Calculations on the gas-phase insertion pathway from Al(CH3)2Cl + SiH2 to Al(SiH2CH3)(CH3)Cl with ωB97M-V//ωB97X-D3(BJ) yield a reaction enthalpy at 298 K of -208.3 kJ/mol, a Gibbs energy of reaction at 100 °C and 1 bar of -152.9 kJ/mol, a Gibbs energy of reaction at 200 °C and 1 bar of -137.7 kJ/mol, a Gibbs energy of reaction at 300 °C and 1 bar of -122.5 kJ/mol and a Gibbs energy of reaction at 400 °C and 1 bar of -107.4 kJ/mol. Calculations on the (10-11) twin boundary in corundum Al2O3 with HSE (remark: not checked against measurements; a lower structure may exist; the cut leaves faces that lie above the crystal's plain ones) yield a work of separation of 3.60 J/m². Calculations on a freestanding (111) membrane of 4 cation layers taken from the rhombohedral R3 polymorph of HfO2 (planes indexed in a 5.1 Å × 5.1 Å × 5.1 Å cell, no surface passivation, +/− faces refer to the polarization as cleaved) with r2SCAN+rVV10 (remark: not checked against measurements; the film left that phase as it relaxed, and what it became depends on the search) yield an excess stress per face along the cell's 7.13 Å edge (positive if tensile) of 2.66 N/m, an excess stress per face perpendicular to the cell's 7.13 Å edge (positive if tensile) of -0.02 N/m and a magnitude of the shear excess stress per face along the cell's 7.13 Å edge of 0.03 N/m. Calculations on a shorted capacitor of polar (Pca21) Hf0.5Zr0.5O2 (111) between Ru(0001) electrodes (6 cation planes thick, ordered alloy, hcp Ru strained to fit the film, abrupt single-domain model, polarization counted from cubic fluorite, with Si in place of all the outermost cations at its top interface, polarized toward the top interface) with TASK on r2SCAN+rVV10 geometries (remark: not checked against measurements; the film became distorted at an interface) yield an out-of-plane electric field in the film (negative if it opposes the polarization) of 3.5 MV/cm. With r²SCAN, we obtain for interstitial lanthanum atom at a 90° Shockley partial dislocation in Si (Fd-3m, cubic) (Burgers vector 1/6⟨112⟩, line along ⟨110⟩, glide plane (111), core structure: glide set, with the double-period reconstruction, one defect per 15.4 Å of line) (remark: this method missed its lab check) a binding energy to the dislocation (positive if they attract, Fermi level 0.07 eV above the valence band) of 2.96 eV and a binding energy to the dislocation (positive if they attract, Fermi level 0.59 eV above the valence band) of 2.65 eV. With rev-vdW-DF2, we obtain for the elementary step CF2O* + * → CF2* + O* on Rh(211) (remark: this method missed its lab check) an activation barrier from the adsorbed reactant of 0.87 eV and an energy of the transition state relative to the gas-phase reactant of 0.00 eV. Calculations on the gas-phase reaction SiF4 + H2S → SiF3(SH) + HF with transition-state theory on ωB97M(2)//PBE0-D3(BJ) (remark: not checked against measurements; the barrier from the reactants' complex may be much higher) yield a log10 of the rate per molecule in s⁻¹ under 100 Pa of the co-reactant (200 °C) of -16.3, a log10 of the rate per molecule in s⁻¹ under 100 Pa of the co-reactant (300 °C) of -12.9 and a log10 of the rate per molecule in s⁻¹ under 100 Pa of the co-reactant (400 °C) of -10.5. With optB88-vdW//r2SCAN+rVV10, we obtain for bis(2,4-dimethylpentadienyl)ruthenium adsorbed on a full inhibitor layer of acetic acid (bound by AcOH + NH2* → C2H3O2* + NH3; 4.3 per nm²), less one molecule per cell, on non-crystalline Si3N4 with 4.3 surface NH2 and 4.3 surface NH per square nanometer (1.16 nm² periodic slab model) (remark: not checked against measurements; one patch of a glass that a learned potential made; the slab has a lower form) a molecular adsorption energy (negative if bound) of -1.08 eV. Calculations on the N-H pair (N_O–H_i) in monoclinic ZrO2 (charge 0, at a 3-fold site of O, C1 symmetry, local vibrational mode: the highest of 2, mainly a stretch of N-H) with HSE06 at r2SCAN's lattice yield a harmonic wavenumber of 3412 cm-1. With r²SCAN, we obtain for polar orthorhombic (Pca21) Hf0.5Zr0.5O2 with Ga on 6.25% of the cation sites and Ta on 6.25% of the cation sites (stress-free, one quasi-random Hf14Zr14Ga2Ta2O64 cell, single domain, axis 1 the long one and 3 along the polarization as counted from fluorite) (remark: not checked against measurements) an elastic constant C44 of 83 GPa, an elastic constant C55 of 74 GPa and an elastic constant C66 of 113 GPa. With r²SCAN, we obtain for a free-standing (110) slab, 2.99 nm thick, of TiN (Fm-3m, cubic) ([1-10] transport, 20 ML slab, 300 K) (remark: not checked against measurements) a ballistic conductance per width (Fermi level shifted by -0.2 eV) of 31.5 G₀/nm, a ballistic conductance per width (Fermi level shifted by -0.1 eV) of 30.6 G₀/nm, a ballistic conductance per width (Fermi level shifted by +0.1 eV) of 32.8 G₀/nm and a ballistic conductance per width (Fermi level shifted by +0.2 eV) of 33.2 G₀/nm. With r2SCAN + transition-state theory with r2SCAN vibrations, we obtain for CaSi (Cmcm, orthorhombic) (0.2 at% Si above stoichiometry) (remark: this method missed its lab check on diffusion in compounds; uses lower magnetic states in which it wasn't relaxed; a lower path may exist) a Arrhenius activation energy at 300 °C of the net-transport (not tracer) diffusivity of whole formula units (along c) of 1.61 eV, a log10 of the net-transport (not tracer) diffusivity of whole formula units in cm²/s at 100 °C (along c) of -24.1, a log10 of the net-transport (not tracer) diffusivity of whole formula units in cm²/s at 300 °C (along c) of -16.8, a log10 of the net-transport (not tracer) diffusivity of whole formula units in cm²/s at 400 °C (along c) of -14.7, a prefactor of the net-transport (not tracer) diffusivity of whole formula units (along c) of 0.002 cm²/s and an activation volume of the net-transport (not tracer) diffusivity of whole formula units (along c) of 0.80 atomic volumes.